{"formula": "monoclinic HfO2", "sg": "P21/c", "case": "In on Hf's site next to Nb on Hf's site, in its lowest form at each charge", "xc": "HSE06 hybrid DFT", "remark": "not checked against measurements", "change in formation energy at a hydrostatic volume change of -1.5% (charge 0) [meV]": -13, "change in formation energy at a hydrostatic volume change of +1.5% (charge 0) [meV]": 9, "change in formation energy at -2% biaxial strain in the (001) plane (charge 0) [meV]": -115, "change in formation energy at +2% biaxial strain in the (001) plane (charge 0) [meV]": 58, "change in formation energy at -1% strain under uniaxial stress along [100] (charge 0) [meV]": -13, "change in formation energy at +1% strain under uniaxial stress along [100] (charge 0) [meV]": 11}
{"formula": "wurtzite AlN", "case": "Sc replacing Al next to interstitial N, in its lowest form at each charge", "xc": "HSE06 hybrid DFT", "remark": "not checked against measurements", "change in formation energy at a hydrostatic volume change of -1.5% (charge -1, Fermi level at the valence band top) [meV]": 334, "change in formation energy at a hydrostatic volume change of +1.5% (charge -1, Fermi level at the valence band top) [meV]": -326, "change in formation energy at -2% biaxial strain in the (001) plane (charge -1, Fermi level at the valence band top) [meV]": 1144, "change in formation energy at +2% biaxial strain in the (001) plane (charge -1, Fermi level at the valence band top) [meV]": -1111, "change in formation energy at -1% strain under uniaxial stress along [100] in the most favourable orientation (charge -1, Fermi level at the valence band top) [meV]": 200, "change in formation energy at +1% strain under uniaxial stress along [100] in the most favourable orientation (charge -1, Fermi level at the valence band top) [meV]": -209}
{"formula": "Si-I", "case": "substitutional Au impurity next to a substitutional N impurity, in its lowest form at each charge", "xc": "HSE06 hybrid DFT", "change in formation energy at a hydrostatic volume change of -1.5% (charge -1, Fermi level at the valence band top) [meV]": -174, "change in formation energy at a hydrostatic volume change of +1.5% (charge -1, Fermi level at the valence band top) [meV]": 157, "change in formation energy at -2% biaxial strain in the (001) plane in the most favourable orientation (charge -1, Fermi level at the valence band top) [meV]": -524, "change in formation energy at +2% biaxial strain in the (001) plane in the most favourable orientation (charge -1, Fermi level at the valence band top) [meV]": -30, "change in formation energy at -1% strain under uniaxial stress along [110] in the most favourable orientation (charge -1, Fermi level at the valence band top) [meV]": -223, "change in formation energy at +1% strain under uniaxial stress along [110] in the most favourable orientation (charge -1, Fermi level at the valence band top) [meV]": -18}
{"formula": "zinc-blende InP", "sg": "F-43m", "case": "Si on In's site next to a vacancy of In, in its lowest form at each charge", "xc": "HSE06 hybrid DFT", "change in formation energy at a hydrostatic volume change of -1.5% (charge -1, Fermi level at the valence band top) [meV]": -226, "change in formation energy at a hydrostatic volume change of +1.5% (charge -1, Fermi level at the valence band top) [meV]": 194, "change in formation energy at -2% biaxial strain in the (001) plane in the most favourable orientation (charge -1, Fermi level at the valence band top) [meV]": -435, "change in formation energy at +2% biaxial strain in the (001) plane in the most favourable orientation (charge -1, Fermi level at the valence band top) [meV]": 30, "change in formation energy at -1% strain under uniaxial stress along [110] in the most favourable orientation (charge -1, Fermi level at the valence band top) [meV]": -147, "change in formation energy at +1% strain under uniaxial stress along [110] in the most favourable orientation (charge -1, Fermi level at the valence band top) [meV]": -11}
{"formula": "diamond (C)", "case": "substitutional Be impurity next to a monovacancy, in its lowest form at each charge", "xc": "HSE06 hybrid DFT", "change in formation energy at a hydrostatic volume change of -1.5% (charge -2, Fermi level at the valence band top) [meV]": 71, "change in formation energy at a hydrostatic volume change of +1.5% (charge -2, Fermi level at the valence band top) [meV]": -87, "change in formation energy at -2% biaxial strain in the (001) plane in the most favourable orientation (charge -2, Fermi level at the valence band top) [meV]": -198, "change in formation energy at +2% biaxial strain in the (001) plane in the most favourable orientation (charge -2, Fermi level at the valence band top) [meV]": -779, "change in formation energy at -1% strain under uniaxial stress along [110] in the most favourable orientation (charge -2, Fermi level at the valence band top) [meV]": -164, "change in formation energy at +1% strain under uniaxial stress along [110] in the most favourable orientation (charge -2, Fermi level at the valence band top) [meV]": -270}
{"formula": "monoclinic ZrO2", "sg": "P21/c", "case": "Ca on Zr's site next to Si on Zr's site, in its lowest form at each charge", "xc": "HSE06 hybrid DFT", "remark": "not checked against measurements", "change in formation energy at a hydrostatic volume change of -1.5% (charge -2, Fermi level at the valence band top) [meV]": 160, "change in formation energy at a hydrostatic volume change of +1.5% (charge -2, Fermi level at the valence band top) [meV]": -132, "change in formation energy at -2% biaxial strain in the (001) plane (charge -2, Fermi level at the valence band top) [meV]": 272, "change in formation energy at +2% biaxial strain in the (001) plane (charge -2, Fermi level at the valence band top) [meV]": -314, "change in formation energy at -1% strain under uniaxial stress along [100] (charge -2, Fermi level at the valence band top) [meV]": 170, "change in formation energy at +1% strain under uniaxial stress along [100] (charge -2, Fermi level at the valence band top) [meV]": -176}
{"formula": "3C-SiC", "case": "O replacing C next to a Si monovacancy, in its lowest form at each charge", "xc": "HSE06 hybrid DFT", "remark": "the spin is unsure; not checked against measurements", "change in formation energy at a hydrostatic volume change of -1.5% (charge 0) [meV]": -32, "change in formation energy at a hydrostatic volume change of +1.5% (charge 0) [meV]": 17, "change in formation energy at -2% biaxial strain in the (001) plane in the most favourable orientation (charge 0) [meV]": -117, "change in formation energy at +2% biaxial strain in the (001) plane in the most favourable orientation (charge 0) [meV]": -23, "change in formation energy at -1% strain under uniaxial stress along [110] in the most favourable orientation (charge 0) [meV]": -56, "change in formation energy at +1% strain under uniaxial stress along [110] in the most favourable orientation (charge 0) [meV]": -29}
{"formula": "zinc-blende GaAs", "sg": "F-43m", "case": "As on Ga's site next to B on Ga's site, in its lowest form at each charge", "xc": "HSE06 hybrid DFT", "change in formation energy at a hydrostatic volume change of -1.5% (charge 0) [meV]": -96, "change in formation energy at a hydrostatic volume change of +1.5% (charge 0) [meV]": 88, "change in formation energy at -2% biaxial strain in the (001) plane in the most favourable orientation (charge 0) [meV]": -238, "change in formation energy at +2% biaxial strain in the (001) plane in the most favourable orientation (charge 0) [meV]": 15, "change in formation energy at -1% strain under uniaxial stress along [110] in the most favourable orientation (charge 0) [meV]": -79, "change in formation energy at +1% strain under uniaxial stress along [110] in the most favourable orientation (charge 0) [meV]": -69}
{"formula": "cubic Y2O3", "sg": "Ia-3", "case": "Zr on Y's site next to Zr on Y's site, in its lowest form at each charge", "xc": "HSE06 hybrid DFT", "remark": "not checked against measurements", "change in formation energy at a hydrostatic volume change of -1.5% (charge 0) [meV]": -135, "change in formation energy at a hydrostatic volume change of +1.5% (charge 0) [meV]": 120, "change in formation energy at -2% biaxial strain in the (001) plane in the most favourable orientation (charge 0) [meV]": -206, "change in formation energy at +2% biaxial strain in the (001) plane in the most favourable orientation (charge 0) [meV]": 129, "change in formation energy at -1% strain under uniaxial stress along [110] in the most favourable orientation (charge 0) [meV]": -66, "change in formation energy at +1% strain under uniaxial stress along [110] in the most favourable orientation (charge 0) [meV]": 6}
{"formula": "beta-Ga2O3", "sg": "C2/m, monoclinic", "case": "Mg replacing Ga next to S replacing O, in its lowest form at each charge", "xc": "HSE06 hybrid DFT", "remark": "the pair may not be bound; not checked against measurements", "change in formation energy at a hydrostatic volume change of -1.5% (charge -1, Fermi level at the valence band top) [meV]": 236, "change in formation energy at a hydrostatic volume change of +1.5% (charge -1, Fermi level at the valence band top) [meV]": -231, "change in formation energy at -2% biaxial strain in the (001) plane (charge -1, Fermi level at the valence band top) [meV]": 283, "change in formation energy at +2% biaxial strain in the (001) plane (charge -1, Fermi level at the valence band top) [meV]": -393, "change in formation energy at -1% strain under uniaxial stress along [100] (charge -1, Fermi level at the valence band top) [meV]": 10, "change in formation energy at +1% strain under uniaxial stress along [100] (charge -1, Fermi level at the valence band top) [meV]": -12}